DFT results

- amorphous InGaZnO₄ with a low mass density of 5.24 g cm⁻³, Ga atom (bonded to 4 O; 2.24 Å from the defect) at an O vacancy (charge +2; the missing O was bonded to 1 In and 2 Ga; nearest metals Ga at 1.9 Å, Ga at 2.2 Å, In at 2.7 Å, Ga at 3.2 Å and Zn at 3.5 Å): DFT (r2SCAN) (remark: not checked against measurements; a learned potential made the glass; without the cell's charged background, about 0.2 eV higher per unit of positive charge; with the core hole its sign may differ) Ga 1s XPS binding energy shift (initial-state approximation) referenced to the mean of all Ga sites in the defect-free film 0.40 eV, defect-induced initial-state shift in the Ga 1s binding energy of the same atom 0.56 eV